Σ53 (950)[001] symmetric tilt grain boundary in bcc W by r2SCAN + Landauer transport (remark: this method missed its lab check; may not be converged) → specific resistance (resistance × area) 1.26 fΩ m², average reflection probability R 51.5 %, G/A (Landauer) 0.4101 ×10¹⁵ S/m²
antiphase boundary on (0 1 1) with displacement vector 1/2[1 0 0] in fluorite NiSi2 by PBEsol + Landauer transport (remark: the same calculation in r2SCAN missed its lab check on pure metals' clean boundaries) → specific resistance (resistance × area) 0.765 fΩ m², average reflection probability R 30.6 %, G/A (Landauer) 0.3993 ×10¹⁵ S/m²